DFT results

With r2SCAN+SOC, we obtain for In2GaAs2Sb (P3m1) an atomic volume of 28.7 Å^3/atom. Calculations on MgHgBeS3 (Imm2) (biaxially strained by -4.5% in the (001) plane) with HSE06 yield an atomic volume of 19.6 Å^3/atom. Calculations on NSe2O (P-1) (at 2 GPa) with rVV10 yield an atomic volume of 17.7 Å^3/atom. With r2SCAN+SOC, we obtain for GaAl4SbAs4 (Imm2) (at 6 GPa) an atomic volume of 22.3 Å^3/atom. With LDA, we obtain for PtNi3Si2 (P4mm) an atomic volume of 11.7 Å^3/atom. Calculations on AgCuGa2Se2Te2 (C2) with HSE06 yield an atomic volume of 26.4 Å^3/atom. With LDA, we obtain for MgZn4SSe4 (I-4m2) (-1% uniaxial strain along [001]) an atomic volume of 22.3 Å^3/atom. Calculations on PbSbO2I (P21/m) with PBEsol yield an atomic volume of 23.6 Å^3/atom. With r2SCAN+rVV10, we obtain for TaV2Ga (P4/mmm) an atomic volume of 14.7 Å^3/atom. Calculations on Nb3W2Mo (P2/m) with HSE06 yield an atomic volume of 16.6 Å^3/atom. With BEEF-vdW, we obtain for LaBiFe2O6 (R32) an atomic volume of 12.1 Å^3/atom. Calculations on ReRh2 (Immm) with r2SCAN-L yield an atomic volume of 14.2 Å^3/atom. Calculations on MgCd3Pt4In4 (P-43m) with r2SCAN+rVV10+SOC yield an atomic volume of 21.2 Å^3/atom. With SevenNet-l3i5+D3(BJ) (machine-learned potential), we obtain for K3RbBeSb2 (R3m) an atomic volume of 40.5 Å^3/atom. With rigid-ion Morse (force field), we obtain for Ni2GeO4 (Fd-3m) (at 12 GPa) an atomic volume of 9.6 Å^3/atom. With r2SCAN+D3(BJ), we obtain for Pt3TeSSe4 (Cm) an atomic volume of 21.4 Å^3/atom. Calculations on α-KrF2 (I4/mmm) with r2SCAN+D3(BJ) yield an atomic volume of 18.3 Å^3/atom. With HSE03+SOC, we obtain for BaCa (P-3m1) an atomic volume of 54.5 Å^3/atom. Calculations on MgCd2WO6 (R3) with PET-OMat-S (machine-learned potential) yield an atomic volume of 12.2 Å^3/atom. Calculations on Cd4Zn2Al (I4/mmm) with PBEsol yield an atomic volume of 19.9 Å^3/atom. With SevenNet-0 (machine-learned potential), we obtain for MgGa2SiO6 (I4/m) an atomic volume of 10.0 Å^3/atom. Calculations on NbNi2Cu (I4/mmm) with r2SCAN yield an atomic volume of 12.4 Å^3/atom. Calculations on BeZnTe2 (R3m) with PET-OMAD-S (machine-learned potential) yield an atomic volume of 25.0 Å^3/atom. Calculations on Rb2NaInF6 (I4/m) (biaxially strained by +2.4% in the (110) plane) with PBEsol yield an atomic volume of 16.9 Å^3/atom.